| formula | symmetry | theory | result |
|---|---|---|---|
| CuGe4Pt2 | #166 | r2SCAN | mean Bader charge (Pt) -0.96 e; mean Bader charge (Cu) 0.11 e; mean Bader charge (Ge) 0.45 e |
| Ba3CdGe2O8 | #164 | r2SCAN | electrons per atom (filled shells, Ge 4p) 1.0; band centre from the valence band top (filled shells, Ge 4p) -3.07 eV; electrons per atom (filled shells, O 2p) 5.2; band centre from the valence band top (filled shells, O 2p) -1.46 eV |
| Ni4TaZn3 | #123 | r2SCAN | nearest neighbours (Ni–Zn) 2.47 Å; nearest neighbours (Ta–Ni) 2.67 Å |
| CoKO2 | #122 | r2SCAN+U | mean Bader basin volume (K) 18.2 Å³; mean Bader basin volume (Co) 9.9 Å³; mean Bader basin volume (O) 15.5 Å³ |
| As2CaO7V | #14 | r2SCAN+U | energy above hull 59 meV/atom; density 3.82 g/cm³ |
| Sr3LaFe2Ta2O12 | P1 | r2SCAN+U | elastic constant (C44) 78.8 GPa; elastic constant (C55) 84.3 GPa; elastic constant (C66) 69.4 GPa; elastic constant (C14) 1.2 GPa; elastic constant (C15) 4.8 GPa; elastic constant (C16) -2.9 GPa |
| BaCu6Sn2 | #123 | r2SCAN | mean Bader charge (Ba) 1.21 e; mean Bader charge (Cu) -0.09 e; mean Bader charge (Sn) -0.35 e |
| Hf4Ni3Pd | Pmm2 | r2SCAN | interband ε2 (3 eV) 12; interband ε2 (5 eV) 9.7 |